First-principles data

Q: What does r2SCAN with HSE06 band edges give for interstitial Au in monoclinic HfO2 (P21/c) (remark: a lower state may be missing; spin-orbit coupling matters here, and is left out; less sure for a partly filled d or f shell; the carriers may be the host's own; an unsure finite-size correction; a charge may not be stable; the host's gap may be too narrow)?
A: The transition level above valence band (+3/+2) is 2.07 eV and the transition level below conduction band (+3/+2) is 3.61 eV.

Task: estimate the r2SCAN result for an O vacancy near the interface of Hf₀.₅Zr₀.₅O₂ on SiO₂ on Si(001) (1.7 Å into the amorphous SiO2 from interface 3, the second interface of SiO2 with Hf0.5Zr0.5O2, at a site bonded to 2 Si) (remark: one site in one model; one charge is only metastable; not converged with the cell's size; the same calculation in HSE06 missed its lab check).
Answer: transition level above valence band of Si (+2/0) -0.29 eV

Q: What does PBE0-D3(BJ)//ωB97X-D3(BJ) give for the TiOI⁺ + I + 2e⁻ channel in electron ionization of gaseous TiOI₂ (remark: not checked against measurements; includes a large, rough spin-orbit shift)?
A: The thermochemical threshold energy at 0 K is 10.94 eV.

Q: What does HSE06 on r2SCAN geometries give for a Zn atom (bonded to 4 O; 2.67 Å from the defect) at an O vacancy holding two H (charge +2; as one H on metal and a hydroxyl; the missing O was bonded to 1 In, 1 Ga and 2 Zn; nearest metals Zn at 1.8 Å, Zn at 2.0 Å, Ga at 2.2 Å, In at 2.9 Å and Zn at 3.3 Å) in amorphous In-Ga-Zn oxide (In:Ga:Zn = 2:1:2) (remark: such values missed their lab check; a learned potential made the glass)?
A: The quadrupole coupling C_Q of ⁶⁷Zn is -23.0 MHz.

Task: estimate the LAK on r2SCAN geometries result for a Ga atom (with a share of the trapped electrons; neighbours O at 1.88, 1.98 and 2.01 Å; nearest metal In at 2.75 Å; 2.5 Å from the defect) at interstitial H (charge -1; as a hydroxyl; nearest metals Ga at 2.5 Å, Ga at 2.7 Å, In at 2.8 Å, In at 3.0 Å and Ga at 3.2 Å) in amorphous In-Ga-Zn-O (In:Ga:Zn = 2:3:1) (remark: such values missed their lab check; a learned potential made the glass; it may ionize in a larger cell; metals trap two of the electrons, and in HSE06 such forms are almost never as stable as charge +1).
Answer: quadrupole coupling C_Q of ⁷¹Ga 18.6 MHz and field-gradient asymmetry η 0.75

Q: What does HSE06 on r2SCAN+rVV10 geometries give for a free-standing brookite TiO₂ nanosheet with (010) faces and 3 cation layers (clean slab, indexed to a 9.2 × 5.4 × 5.1 Å bulk cell) (remark: not checked against measurements; these methods wrongly put other TiO2 phases below rutile)?
A: The energy relative to the bulk rutile (P42/mnm) phase is 391.9 meV per cation and the energy of the crystal that it was cut from relative to the bulk rutile (P42/mnm) phase is -41.7 meV per cation.

Q: What does r2SCAN-D4//ωB97X-D3(BJ) give for the gas-phase dissociative ionization e⁻ + CoMe(CO)4 → Co(CO)4 + CH3⁺ + 2 e⁻ (remark: not checked against measurements; the double hybrid and the other functionals disagree)?
A: The thermochemical threshold energy at 0 K is 11.81 eV.

Task: estimate the HSE06-D3(BJ)//r2SCAN+rVV10 with a ωB97M-V cluster correction result for the etch step (*N)3Si(NH2) + HF(g) + HF(g) → (*N)2SiF(NH2) + *NH + HF(g) (HF breaking the Si-N back bond, with a second HF as the proton's relay) on β-Si3N4(10-10) with 4.5 NH2 and 4.5 NH per nm² (1.32 nm² cell) (remark: not checked against measurements).
Answer: reaction energy (from the separated reactants to the separated products) -0.38 eV and reaction energy (from the separated reactants to the adsorbed products, before desorption) -1.30 eV

Task: estimate the PBEsol ΔSCF on r2SCAN+rVV10 geometries result for a surface Cu atom (bonded to 9 Cu, and to In of the adsorbate; level with the adsorbate-free surface's top heavy atom; one of 3 alike) beside reacted InCl3 (split into ClIn (on Cu) and 2 × Cl (on Cu)) on pristine Cu(111) (surface concentration Γ = 1.14 nm⁻²) (remark: its lab check passed, but had no case like this; other products may be lower).
Answer: core-level Cu 2p3/2 binding energy (from the Fermi level, calibrated to one measured line) 932.89 eV and core-level Cu 2p3/2 binding-energy shift (relative to the substrate's own line) 0.08 eV

Task: estimate the DD-RSH-CAM result for Asᵢ in zeta-niobium pentoxide (remark: a lower state may be missing; this method missed its lab check).
Answer: transition level above valence band (+3/+2) 4.22 eV, transition level below conduction band (+3/+2) 0.75 eV, transition level above valence band (+2/-1) 4.23 eV and transition level below conduction band (+2/-1) 0.74 eV

Task: estimate the LAK on r2SCAN geometries result for an O atom (bonded to 2 In and 1 Ga; 3.54 Å from the defect) at an O vacancy holding two H (charge 0; as one H on metal and a hydroxyl; the missing O was bonded to 3 In; nearest metals In at 2.0 Å, In at 2.1 Å, In at 2.3 Å, Zn at 3.0 Å and Zn at 3.2 Å) in amorphous InGaZnO₄ (remark: such values missed their lab check; a learned potential made the glass; it may ionize in a larger cell; includes a lasting rearrangement of the glass).
Answer: quadrupole coupling C_Q of ¹⁷O 4.55 MHz

Task: estimate the rev-vdW-DF2 result for Pt(111) with adsorbed SiF(CH₃)₂.
Answer: shortest bond from adsorbate Si to surface Pt 2.34 Å, C-Si bond length within the adsorbate 1.87 Å and Si-F bond length within the adsorbate 1.63 Å

Q: What does r2SCAN+rVV10 give for one He atom in amorphous Si₄₀C₄₄H₆₀ (SiC:H, [H] = 42 at.%) (one cell's bottleneck, 12 Si/12 C ring, center 1.6 Å from nearest undisplaced glass atom, min. contact He–H 1.82 Å) (remark: the glass is a bond-switching model)?
A: The length of the hop over the barrier is 4.5 Å, the largest net move of an atom of the glass in the hop over the barrier is 0.2 Å, the barrier of that single hop from its shallower side (at coarser settings) is 0.47 eV and the barrier of that single hop from its deeper side (at coarser settings) is 0.60 eV.

Task: estimate the PBEsol result for the band of the antisymmetric C-H stretch of CH3 bonded to Si (6 modes per cell) at the reacting site after the step Si-H* + SiMe3(NMe2) → Si-SiMe3* + HNMe2 on dimerized 2×1 (100) surface of Si₀.₅Ge₀.₅ with one hydrogen atom chemisorbed on each dimer atom (simulation cell of 1.2 nm²) (remark: not checked against measurements; one random arrangement of the alloy; the product may have lower forms; rough, from few k-points).
Answer: infrared intensity (per cell, summed over both in-plane directions) 18 km/mol

Q: What does PW6B95-D3(BJ)//ωB97X-D3(BJ) give for the gas-phase oxidative addition NbCp(CO)3 + SiH4 → NbH(SiH3)Cp(CO)3 (remark: the same calculation in ωB97M-V missed its lab check on activation energies)?
A: The transition-state enthalpy at 298 K (relative to the separated reactants, singlet path, step 2 of 2) is -81.3 kJ/mol.

Q: What does rev-vdW-DF2 give for gaseous Mo2(O2CCF3)4 in the saturated vapor over solid Mo2(O2CCF3)4 (molecular crystal in the P-1 structure, primitive cell of 1 formula unit) (remark: this method missed its lab check on differences between like compounds; melting and decomposition are ignored; this method overstates metal-organics' vapor pressures, on average over tenfold; a very soft mode may overstate the entropy and pressure; this functional's sublimation energies depend on the pseudopotentials)?
A: The mole fraction (at the temperature where the vapor pressure is 1 Torr) is 1.